We ran r²SCAN on tin substituting for indium in CuPt-ordered In0.5Al0.5P (1 out of 7) (remark: doubtful: it includes the strain energy of another functional's geometry) and found that its substitutional energy is 1.57 eV. We ran r²SCAN+rVV10 on rhenium substituting for molybdenum in TaMoS4 (P-6m2) (1 out of 4) and found that its substitutional energy is 1.44 eV. We ran SevenNet-l3i5 (machine-learned potential) on fluorine substituting for oxygen in scheelite hafnium germanate (1 out of 16) and found that its substitutional energy is 0.22 eV. We ran SevenNet-0 (machine-learned potential) on tantalum substituting for hafnium (site 1 of 2) in Hf4WC5 (R-3m) (1 out of 12) and found that its substitutional energy is 0.58 eV. When antimony substituting for tungsten (site 2 of 2) in ordered W0.75Mo0.25Se2 (P-6m2) (1 out of 9) is calculated with GGA-PBEsol (remark: doubtful: it includes the strain energy of another functional's geometry), the substitutional energy is 4.08 eV. We ran r²SCAN on N substituting for S (site 1 of 2) in Sn2S3Te (Ima2) (1 in 12) (remark: doubtful) and found that its substitutional energy is 2.44 eV. When hafnium substituting for titanium (site 2 of 2) in LiTi3S6 (P-3m1) (1 out of 9) is calculated with GGA-PBE (remark: doubtful: it includes the strain energy of another functional's geometry), the substitutional energy is -0.63 eV. When hafnium substituting for niobium (site 1 of 2) in ordered Ta0.5Nb0.5Si2 (P2) (1 out of 6) is calculated with GGA-PBEsol, the substitutional energy is 0.17 eV. We ran vdW-DF-cx on chlorine substituting for sulfur in ordered GaSe0.5S0.5 (P-6m2) (1 out of 8) (remark: doubtful: it includes the strain energy of another functional's geometry) and found that its substitutional energy is 0.89 eV. When bromine substituting for sulfur (next to 3 Ti) in ZrTiS2Se2 (P3m1) (1 out of 8) is calculated with optB88-vdW (remark: doubtful: it includes the strain energy of another functional's geometry), the substitutional energy is -0.24 eV. When sulfur substituting for nitrogen (next to 2 Al and 4 Ga) in Al2GaN3 (I4/mmm) (1 out of 15) is calculated with DFT-LDA (remark: doubtful: it includes the strain energy of another functional's geometry), the substitutional energy is 3.93 eV. We ran PBE+D3(BJ) on nitrogen substituting for oxygen (site 1 of 3) in ZnSe2O5 (zinc diselenite) (Pbcn) (1 out of 20) (remark: doubtful: it includes the strain energy of another functional's geometry) and found that its substitutional energy is 3.99 eV. We ran r²SCAN on gold substituting for copper in Be8Cu2MgCd (P-4m2) (1 out of 8) (remark: doubtful: it includes the strain energy of another functional's geometry) and found that its substitutional energy is -0.40 eV. When Mg substituting for Sb in a sheet of GeBiSbSe4 (1 in 4) is calculated with GGA-PBE (remark: doubtful: it includes the strain energy of another functional's geometry), the substitutional energy is -1.95 eV. We ran PET-OMat-S (machine-learned potential) on vanadium substituting for silicon (site 1 of 2) in GeSi2N4 (Cc) (1 out of 8) and found that its substitutional energy is 1.50 eV. When tin substituting for arsenic in ZrCuSiAs (P4/nmm) (1 out of 8) is calculated with r²SCAN+rVV10 (remark: doubtful: it includes the strain energy of another functional's geometry), the substitutional energy is 1.65 eV.